Calculated properties

When an O atom (bonded to 2 In and 1 Ga; 2.98 Å from the defect) at an O vacancy (charge 0; the missing O was bonded to 1 In and 2 Ga; nearest metals Ga at 1.3 Å, Ga at 1.4 Å, In at 2.6 Å, Ga at 3.3 Å and In at 3.7 Å) in amorphous In-Ga mixed oxide with a molar In-to-Ga ratio of 1:5 is calculated with LAK on r2SCAN geometries (remark: such values missed their lab check; a learned potential made the glass), the ¹⁷O NMR quadrupolar coupling parameter C_Q is 4.47 MHz. We ran HSE06 on r2SCAN geometries on an O atom (bonded to 1 In and 2 Ga; 3.29 Å from the defect) at an O vacancy holding one H (charge -1; as H on metal; the missing O was bonded to 2 In and 2 Ga; nearest metals Ga at 1.8 Å, In at 2.4 Å, Ga at 2.5 Å, In at 3.1 Å and In at 3.3 Å) in amorphous indium gallium zinc oxide with an atomic ratio of In:Ga:Zn = 2:3:1 (remark: such values missed their lab check; a learned potential made the glass; it may ionize in a larger cell; metals trap two of the electrons, and in HSE06 such forms are almost never as stable as charge +1) and found that its ¹⁷O NMR quadrupolar coupling parameter C_Q is 5.76 MHz. We ran LAK on r2SCAN geometries on an O atom (bonded to 2 In and 1 Ga; 3.18 Å from the defect) at an O vacancy holding one H (charge +1; as H on metal; the missing O was bonded to 4 In; nearest metals In at 2.0 Å, In at 2.2 Å, In at 2.2 Å, In at 2.3 Å and Ga at 3.3 Å) in amorphous indium gallium zinc oxide with an atomic ratio of In:Ga:Zn = 3:2:1 (remark: such values missed their lab check; a learned potential made the glass) and found that its ¹⁷O NMR quadrupolar coupling parameter C_Q is 4.44 MHz. When an O atom (bonded to 1 In and 3 Zn; 3.98 Å from the defect) at an O vacancy holding one H (charge +1; as H on metal; the missing O was bonded to 2 In and 1 Zn; nearest metals Zn at 2.0 Å, In at 2.1 Å, In at 2.5 Å, Zn at 2.8 Å and Zn at 3.2 Å) in amorphous In-Zn mixed oxide with a molar In-to-Zn ratio of 1:5 is calculated with LAK on r2SCAN geometries (remark: such values missed their lab check; a learned potential made the glass), the ¹⁷O NMR quadrupolar coupling parameter C_Q is -3.47 MHz. We ran DFT (r2SCAN) on an O atom (bonded to 4 In at 2.08 to 2.40 Å) in amorphous In-Ga-Zn oxide (In:Ga:Zn = 2:1:3) (defect-free, quenched sample 6) (remark: such values missed their lab check; a learned potential made the glass) and found that its ¹⁷O NMR quadrupolar coupling parameter C_Q is -2.37 MHz and its asymmetry parameter of the nuclear quadrupole interaction is 0.49. We ran LAK on r2SCAN geometries on an O atom (bonded to 2 Ga and 1 Zn; 3.51 Å from the defect) at an O vacancy (charge 0; the missing O was bonded to 1 Ga and 3 Zn; nearest metals Zn at 1.5 Å, Ga at 1.7 Å, Zn at 2.2 Å, Zn at 2.2 Å and Zn at 3.3 Å) in amorphous Ga-Zn mixed oxide with a molar Ga-to-Zn ratio of 1:2 (remark: such values missed their lab check; a learned potential made the glass) and found that its ¹⁷O NMR quadrupolar coupling parameter C_Q is 5.17 MHz. We ran LAK on r2SCAN geometries on an O atom (bonded to 1 Ga and 3 Zn; 3.19 Å from the defect) at an O vacancy (charge +2; the missing O was bonded to 2 Ga and 1 Zn; nearest metals Ga at 2.0 Å, Ga at 2.4 Å, Zn at 2.7 Å, Ga at 3.5 Å and Ga at 3.7 Å) in amorphous Ga-Zn mixed oxide with a molar Ga-to-Zn ratio of 1:1 (remark: such values missed their lab check; a learned potential made the glass) and found that its ¹⁷O NMR quadrupolar coupling parameter C_Q is 3.24 MHz. We ran DFT (r2SCAN) on an O atom (bonded to 3 Ga at 1.87 to 1.92 Å) in Ga2O3 (amorphous) (no defects, quench #7) (remark: such values missed their lab check; a learned potential made the glass) and found that its ¹⁷O NMR quadrupolar coupling parameter C_Q is 5.73 MHz and its asymmetry parameter of the nuclear quadrupole interaction is 0.46. We ran DFT (r2SCAN) on an O atom (bonded to 1 In and 3 Zn; 3.16 Å from the defect) at an O vacancy (charge 0; the missing O was bonded to 1 In and 3 Zn; nearest metals Zn at 1.6 Å, Zn at 1.8 Å, Zn at 1.8 Å, In at 2.6 Å and Zn at 3.1 Å) in amorphous In-Zn mixed oxide with a molar In-to-Zn ratio of 1:3 (remark: such values missed their lab check; a learned potential made the glass) and found that its ¹⁷O NMR quadrupolar coupling parameter C_Q is 4.05 MHz and its asymmetry parameter of the nuclear quadrupole interaction is 0.65. We ran DFT (r2SCAN) on an O atom (bonded to 3 In and 1 Ga; 3.22 Å from the defect) at an O vacancy (charge 0; the missing O was bonded to 3 In and 1 Ga; nearest metals In at 2.0 Å, In at 2.1 Å, In at 2.1 Å, Ga at 2.3 Å and Ga at 4.0 Å) in amorphous In-Ga oxide (In:Ga = 2:1) (remark: such values missed their lab check; a learned potential made the glass; it may ionize in a larger cell) and found that its ¹⁷O NMR quadrupolar coupling parameter C_Q is -2.22 MHz and its asymmetry parameter of the nuclear quadrupole interaction is 0.66. We ran HSE06 on r2SCAN geometries on an O atom (bonded to 2 In and 2 Zn; 3.98 Å from the defect) at interstitial H (charge -1; as H on metal; nearest metals Zn at 1.8 Å, Ga at 1.8 Å, Zn at 2.2 Å, Zn at 2.5 Å and Zn at 2.7 Å) in amorphous indium gallium zinc oxide with an atomic ratio of In:Ga:Zn = 1:1:4 (remark: such values missed their lab check; a learned potential made the glass; usually not the lowest form at this charge) and found that its ¹⁷O NMR quadrupolar coupling parameter C_Q is 2.51 MHz. We ran LAK on r2SCAN geometries on an O atom (bonded to 1 Ga and 2 Zn; 1.78 Å from the defect) at interstitial H (charge -1; as a hydroxyl; nearest metals Zn at 2.5 Å, Zn at 2.5 Å, Zn at 2.8 Å, Zn at 2.9 Å and Ga at 3.0 Å) in amorphous Ga-Zn mixed oxide with a molar Ga-to-Zn ratio of 1:5 (remark: such values missed their lab check; a learned potential made the glass; metals trap two of the electrons, and in HSE06 such forms are almost never as stable as charge +1; includes a lasting rearrangement of the glass) and found that its ¹⁷O NMR quadrupolar coupling parameter C_Q is 3.01 MHz.